First-principles data

When LaPtSn in P-62m is calculated with DFT (r2SCAN), the heat of formation is -1.16 eV per atom.